* CuO5Se in P21/c: r2SCAN shifted to the HSE06 gap onset of direct absorption at 1 per μm 3.39 eV, calculated onset above band gap 0.02 eV, onset of direct absorption at 10 per μm 3.48 eV, direct absorption at 589 nm 0.00 per μm, efficiency of an ideal solar cell 0.5 μm thick by direct absorption 1.8 %
* LuAP (LuAlO3) in Pnma: r2SCAN shifted to the HSE06 gap onset of direct absorption at 1 per μm 7.80 eV, calculated onset above band gap 0.04 eV, onset of direct absorption at 10 per μm 8.12 eV, direct absorption at 589 nm 0.00 per μm, efficiency of an ideal solar cell 0.5 μm thick by direct absorption 0.0 %
* C2H4O2 in Pna21: r2SCAN+rVV10 shifted to the HSE06 gap onset of direct absorption at 1 per μm 7.12 eV, calculated onset above band gap 0.04 eV, onset of direct absorption at 10 per μm 8.22 eV, direct absorption at 589 nm 0.00 per μm, efficiency of an ideal solar cell 0.5 μm thick by direct absorption 0.0 %
* RbBe2InF8 in C2/m: r2SCAN shifted to the HSE06 gap onset of direct absorption at 1 per μm 7.60 eV, calculated onset above band gap 0.14 eV, onset of direct absorption at 10 per μm 8.63 eV, direct absorption at 589 nm 0.00 per μm, efficiency of an ideal solar cell 0.5 μm thick by direct absorption 0.0 %
* CrFeCoO4 in P41: r2SCAN+U shifted to the HSE06 gap onset of direct absorption at 1 per μm 3.10 eV, calculated onset above band gap 0.15 eV, onset of direct absorption at 10 per μm 3.27 eV, direct absorption at 589 nm 0.00 per μm, efficiency of an ideal solar cell 0.5 μm thick by direct absorption 3.3 %
* CmBr2Cl in Pm: r2SCAN+rVV10 shifted to the HSE06 gap onset of direct absorption at 1 per μm 4.71 eV, calculated onset above band gap 0.07 eV, onset of direct absorption at 10 per μm 4.80 eV, direct absorption at 589 nm 0.00 per μm, efficiency of an ideal solar cell 0.5 μm thick by direct absorption 0.0 %
* BaRhS2O8 in P-1: r2SCAN shifted to the HSE06 gap onset of direct absorption at 1 per μm 3.75 eV, calculated onset above band gap 0.21 eV, onset of direct absorption at 10 per μm 6.09 eV, direct absorption at 589 nm 0.00 per μm, efficiency of an ideal solar cell 0.5 μm thick by direct absorption 0.4 %
* Al3O3N in R-3m: r2SCAN shifted to the HSE06 gap onset of direct absorption at 1 per μm 5.92 eV, calculated onset above band gap 0.06 eV, onset of direct absorption at 10 per μm 7.51 eV, direct absorption at 589 nm 0.00 per μm, efficiency of an ideal solar cell 0.5 μm thick by direct absorption 0.0 %
* C22H28Cd2Cl2N4O6 in P-1: r2SCAN+rVV10 shifted to the HSE06 gap onset of direct absorption at 1 per μm 4.64 eV, calculated onset above band gap 0.00 eV, onset of direct absorption at 10 per μm 4.65 eV, direct absorption at 589 nm 0.00 per μm, efficiency of an ideal solar cell 0.5 μm thick by direct absorption 0.0 %
* RbCd2PuCl8 in P-1: r2SCAN+rVV10 shifted to the HSE06 gap onset of direct absorption at 1 per μm 5.18 eV, calculated onset above band gap 1.55 eV, onset of direct absorption at 10 per μm 6.09 eV, direct absorption at 589 nm 0.00 per μm, efficiency of an ideal solar cell 0.5 μm thick by direct absorption 0.2 %
* Co2NiSrF8 in P2/m: r2SCAN+U shifted to the HSE06 gap onset of direct absorption at 1 per μm 5.62 eV, calculated onset above band gap 0.47 eV, onset of direct absorption at 10 per μm 6.49 eV, direct absorption at 589 nm 0.00 per μm, efficiency of an ideal solar cell 0.5 μm thick by direct absorption 0.0 %
* CsTaOCl4 in C2: r2SCAN+rVV10 shifted to the HSE06 gap onset of direct absorption at 1 per μm 4.40 eV, calculated onset above band gap 0.15 eV, onset of direct absorption at 10 per μm 4.47 eV, direct absorption at 589 nm 0.00 per μm, efficiency of an ideal solar cell 0.5 μm thick by direct absorption 0.0 %
* Ga2FeSe2S2 in C2: r2SCAN shifted to the HSE06 gap onset of direct absorption at 1 per μm 2.93 eV, calculated onset above band gap 0.22 eV, onset of direct absorption at 10 per μm 4.18 eV, direct absorption at 589 nm 0.00 per μm, efficiency of an ideal solar cell 0.5 μm thick by direct absorption 4.6 %
* Pa2AcLaO8 in I-4m2: r2SCAN shifted to the HSE06 gap onset of direct absorption at 1 per μm 4.53 eV, calculated onset above band gap 0.25 eV, onset of direct absorption at 10 per μm 4.82 eV, direct absorption at 589 nm 0.00 per μm, efficiency of an ideal solar cell 0.5 μm thick by direct absorption 0.0 %
* K3AgSe2 in R-3c: r2SCAN+rVV10 shifted to the HSE06 gap onset of direct absorption at 1 per μm 3.52 eV, calculated onset above band gap 0.54 eV, onset of direct absorption at 10 per μm 4.00 eV, direct absorption at 589 nm 0.00 per μm, efficiency of an ideal solar cell 0.5 μm thick by direct absorption 1.2 %
* AlCsSiO4 in Pna21: r2SCAN shifted to the HSE06 gap onset of direct absorption at 1 per μm 7.80 eV, calculated onset above band gap 1.40 eV, onset of direct absorption at 10 per μm 8.21 eV, direct absorption at 589 nm 0.00 per μm, efficiency of an ideal solar cell 0.5 μm thick by direct absorption 0.0 %
* Ba2CaWO6 in C2/m: r2SCAN shifted to the HSE06 gap onset of direct absorption at 1 per μm 4.73 eV, calculated onset above band gap 0.39 eV, onset of direct absorption at 10 per μm 4.88 eV, direct absorption at 589 nm 0.00 per μm, efficiency of an ideal solar cell 0.5 μm thick by direct absorption 0.0 %
* FrLaS2 in P63/mmc: r2SCAN+rVV10 shifted to the HSE06 gap onset of direct absorption at 1 per μm 3.56 eV, calculated onset above band gap 0.24 eV, onset of direct absorption at 10 per μm 3.83 eV, direct absorption at 589 nm 0.00 per μm, efficiency of an ideal solar cell 0.5 μm thick by direct absorption 0.9 %
* NiCs2O2 in I4/mmm: r2SCAN+U+rVV10 shifted to the HSE06 gap onset of direct absorption at 1 per μm 4.21 eV, calculated onset above band gap 0.03 eV, onset of direct absorption at 10 per μm 4.26 eV, direct absorption at 589 nm 0.00 per μm, efficiency of an ideal solar cell 0.5 μm thick by direct absorption 0.0 %
* Cm(NO3)(OH)2 in P21: r2SCAN+rVV10 shifted to the HSE06 gap onset of direct absorption at 1 per μm 5.00 eV, calculated onset above band gap 0.08 eV, onset of direct absorption at 10 per μm 5.42 eV, direct absorption at 589 nm 0.00 per μm, efficiency of an ideal solar cell 0.5 μm thick by direct absorption 0.0 %
* SnCa3Br8 in R-3m: r2SCAN+rVV10 shifted to the HSE06 gap onset of direct absorption at 1 per μm 3.31 eV, calculated onset above band gap 0.26 eV, onset of direct absorption at 10 per μm 4.23 eV, direct absorption at 589 nm 0.00 per μm, efficiency of an ideal solar cell 0.5 μm thick by direct absorption 1.7 %
* BaB4Se7 in Pmn21: r2SCAN shifted to the HSE06 gap onset of direct absorption at 1 per μm 3.38 eV, calculated onset above band gap 0.31 eV, onset of direct absorption at 10 per μm 3.69 eV, direct absorption at 589 nm 0.00 per μm, efficiency of an ideal solar cell 0.5 μm thick by direct absorption 1.9 %
* SrGa2SiO6 in C2/c: r2SCAN shifted to the HSE06 gap onset of direct absorption at 1 per μm 5.16 eV, calculated onset above band gap 0.33 eV, onset of direct absorption at 10 per μm 6.18 eV, direct absorption at 589 nm 0.00 per μm, efficiency of an ideal solar cell 0.5 μm thick by direct absorption 0.0 %
* In2ScLi3O6 in C2/m: r2SCAN shifted to the HSE06 gap onset of direct absorption at 1 per μm 4.97 eV, calculated onset above band gap 0.34 eV, onset of direct absorption at 10 per μm 5.41 eV, direct absorption at 589 nm 0.00 per μm, efficiency of an ideal solar cell 0.5 μm thick by direct absorption 0.0 %
* Be2AgRb3F8 in P-3m1: r2SCAN shifted to the HSE06 gap onset of direct absorption at 1 per μm 8.25 eV, calculated onset above band gap 2.36 eV, onset of direct absorption at 10 per μm 8.62 eV, direct absorption at 589 nm 0.00 per μm, efficiency of an ideal solar cell 0.5 μm thick by direct absorption 0.0 %
* BaSb2B4O12 in C2/c: r2SCAN shifted to the HSE06 gap onset of direct absorption at 1 per μm 5.87 eV, calculated onset above band gap 0.39 eV, onset of direct absorption at 10 per μm 6.34 eV, direct absorption at 589 nm 0.00 per μm, efficiency of an ideal solar cell 0.5 μm thick by direct absorption 0.0 %
* NaGdO2 in I41/amd: r2SCAN shifted to the HSE06 gap onset of direct absorption at 1 per μm 5.52 eV, calculated onset above band gap 0.11 eV, onset of direct absorption at 10 per μm 6.02 eV, direct absorption at 589 nm 0.00 per μm, efficiency of an ideal solar cell 0.5 μm thick by direct absorption 0.0 %
* Ca2Sr3Si2N6 in C2/c: r2SCAN shifted to the HSE06 gap onset of direct absorption at 1 per μm 3.48 eV, calculated onset above band gap 0.61 eV, onset of direct absorption at 10 per μm 4.01 eV, direct absorption at 589 nm 0.00 per μm, efficiency of an ideal solar cell 0.5 μm thick by direct absorption 1.2 %
* Tm2LaRb3S6 in C2/m: r2SCAN+rVV10 shifted to the HSE06 gap (remark: 4f levels left out) onset of direct absorption at 1 per μm 3.79 eV, calculated onset above band gap 0.47 eV, onset of direct absorption at 10 per μm 3.94 eV, direct absorption at 589 nm 0.00 per μm, efficiency of an ideal solar cell 0.5 μm thick by direct absorption 0.3 %
* Ca4NBr5 in C2/m: r2SCAN+rVV10 shifted to the HSE06 gap onset of direct absorption at 1 per μm 3.85 eV, calculated onset above band gap 0.06 eV, onset of direct absorption at 10 per μm 4.19 eV, direct absorption at 589 nm 0.00 per μm, efficiency of an ideal solar cell 0.5 μm thick by direct absorption 0.2 %
* Ca10As6O24S in P-3: r2SCAN shifted to the HSE06 gap onset of direct absorption at 1 per μm 4.89 eV, calculated onset above band gap 0.45 eV, onset of direct absorption at 10 per μm 6.13 eV, direct absorption at 589 nm 0.00 per μm, efficiency of an ideal solar cell 0.5 μm thick by direct absorption 0.0 %
* Li3BiO(OH)4·2H2O in P-1: r2SCAN shifted to the HSE06 gap with spin–orbit coupling onset of direct absorption at 1 per μm 5.27 eV, calculated onset above band gap 0.12 eV, onset of direct absorption at 10 per μm 5.33 eV, direct absorption at 589 nm 0.00 per μm, efficiency of an ideal solar cell 0.5 μm thick by direct absorption 0.0 %